Calculated properties

Compound & Symmetry & Case & Functional & Remark & Result \\
\hline
gaseous WOI⁻ & - & anion of: iodooxotungsten & ωB97M-V//ωB97X-D3(BJ) & a ground state's spin is unsure & ground-state 2S + 1 value 3 \\
SnF4(001) & - & reaction Sn* + F* + CH3OH(g) → Sn(OCH3)* + HF(g) at a top Sn atom (originally bonded to 6 F), 1.65 nm² cell & HSE06-D3(BJ)//r²SCAN+rVV10 & not checked against measurements & energy of reaction for ligand uptake 0.02 eV \\
wurtzite Al$_{0.67}$Sc$_{0.33}$N with Zn on 18.8% of the cation sites and compensating vacancies on 6.25% of the N sites & - & zero pressure, one Al$_{23}$Sc$_{16}$Zn$_{9}$N$_{45}$ SQS, single-domain state & HSE06 & not checked against measurements & elastic stiffness constant C$_{11}$ 250 GPa; elastic stiffness constant C$_{12}$ 132 GPa; elastic stiffness constant C$_{13}$ 112 GPa; elastic stiffness constant C$_{33}$ 160 GPa; elastic stiffness constant C$_{44}$ 85 GPa \\
free-standing rutile (P42/mnm) SnO$_{2}$(110) slab with 4 cation layers & - & 1:1 replacement of oxygen by NH, 2 per side in a 43 Å² (2×1) cell & r²SCAN on r²SCAN+rVV10 geometries & not checked against measurements; sensitive to the arrangement of H & abs. face-to-face vacuum-level offset 0.00 eV \\
gas-phase reaction SiH2Me2 + H2O → SiH2Me(OH) + CH4 & - & - & PBE0-D3(BJ) & not checked against measurements; the barrier from the reactants' complex may be much higher & Δ‡H (one step, 298 K, from separated reactants) 176.0 kJ mol⁻¹; activation entropy at 298 K and 1 bar for a single step, relative to separated reactants -141 J/(mol K) \\
Al & Fm-3m & interstitial O, under 1 bar of O2, if no compound forms & r²SCAN & this method missed its lab check on heats of solution; beyond the dilute limit, so only a formal value & log₁₀ solubility of O (O/host atomic ratio) at 100 °C 43.3; log₁₀ solubility of O (O/host atomic ratio) at 400 °C 22.0; log₁₀ solubility of O (O/host atomic ratio) at 800 °C 12.2 \\
the gas-phase dissociative electron attachment e⁻ + MoCp(CO)2(NO) → MoCp(CO)2 + NO⁻ & - & - & ωB97M-V//ωB97X-D3(BJ) & not checked against measurements & 0 K thermochemical limit for the reaction 2.98 eV \\
bare NiSi(010), in the setting Pnma, whose b is the shortest axis versus amorphous SiO2 with 4.1 OH per nm² & - & initial uptake of HfCl4 after the inhibitor butanethiol (100 Pa; a layer with a one-molecule gap in each cell wherever it stays), p$_{precursor}$ = 10 Pa & transition-state theory on rev-vdW-DF2//r²SCAN+rVV10 (no better than guessing on published processes) & this method missed its lab check on sticking probabilities; first steps on ideal surfaces, not a film's selectivity; one patch of a glass that a learned potential made; the limits are for a further step that takes 1 s or no time; the slab has a lower form; this approach missed its lab check on selectivity; uptake on NiSi(010) is rough & lower bound on log10 of the NiSi(010):SiO$_{2}$ uptake-rate ratio at 150 °C -10.9; lower bound on log10 of the NiSi(010):SiO$_{2}$ uptake-rate ratio at 250 °C -11.7; lower bound on log10 of the NiSi(010):SiO$_{2}$ uptake-rate ratio at 350 °C -11.9; upper limit of the base-10 logarithm of the uptake rate on NiSi(010) relative to SiO$_{2}$ at 150 °C 0.0; upper limit of the base-10 logarithm of the uptake rate on NiSi(010) relative to SiO$_{2}$ at 250 °C 0.1; upper limit of the base-10 logarithm of the uptake rate on NiSi(010) relative to SiO$_{2}$ at 350 °C 0.1 \\
clean Ru(10$\bar{1}$0) & - & aniline adsorbed, simulation cell cross-section 0.92 nm² & r²SCAN+rVV10 & r2SCAN+rVV10's magnetism here may be an artefact & difference in cell dipole moment, after minus before adsorption (positive if its positive end points outward) 0.72 e Å; ΔΦ -1.42 eV; vibrational zero-point term in the adsorption energy -0.05 eV; adsorption entropy ΔS$_{ads}$ at 250 °C and 1 bar, harmonic approximation -214 J/(mol K) \\
gas-phase reaction Ru(cymene)(tmm) → Ru(tmm) + cymene & - & cymene: p-cymene, tmm: trimethylenemethane & ωB97M(2)//PBE0-D3(BJ) & not checked against measurements; far from the other functionals & reaction enthalpy Δ$_{r}$H at T = 298 K 357.7 kJ mol⁻¹ \\
the gas-phase silylation SiHCl3 + Si2H6 → SiH3SiHCl2 + SiH3Cl & - & - & transition-state theory with Eckart tunneling on r²SCAN-D4//ωB97X-D3(BJ) & not checked against measurements & log₁₀ of the rate coefficient in cm³ molecule⁻¹ s⁻¹ at 100 °C in the high-pressure limit -47.2; log₁₀ of the rate coefficient in cm³ molecule⁻¹ s⁻¹ at 200 °C in the high-pressure limit -40.3; log₁₀ of the rate coefficient in cm³ molecule⁻¹ s⁻¹ at 300 °C in the high-pressure limit -35.7; log₁₀ of the rate coefficient in cm³ molecule⁻¹ s⁻¹ at 400 °C in the high-pressure limit -32.5 \\
reaction Mo(CH2CHCH2)Cp(CO)2* + H* → MoCp(CO)2* + CH3CHCH2* on Mo(110) & - & - & r²SCAN+rVV10//rev-vdW-DF2 & this method puts whole depositions too far uphill & surface reaction energy ΔE, each adsorbate in its own cell -0.67 eV \\